Simulation summary

Compound & Space group & Method & Remark & Bulk-to-shear modulus ratio & Longitudinal sound velocity [km/s] & Shear wave velocity [km/s] & Debye-averaged speed of sound [km/s] & T$_D$ [K] & Amorphous limit of the lattice thermal conductivity [W/m·K] \\
\hline
Au1 Cu1 Pt2 Sc4 & R$\bar{3}$m, no. 166 & r²SCAN & metallic, and in good metals electrons carry most of the heat & 3.16 & 4.32 & 2.04 & 2.29 & 261 & 0.68 \\
Bi12 Nb1 O20 & I23, no. 197 & r²SCAN & metallic, and in good metals electrons carry most of the heat & 1.81 & 3.26 & 1.84 & 2.05 & 239 & 0.59 \\